Simulation summary

1. one Re atom on free-standing monolayer 1H-WS2 with O in place of one S of the upper face, at the transition state for passing through: r²SCAN+rVV10 shortest Re-W distance 2.41 Å, deformation energy of the sheet 7.98 eV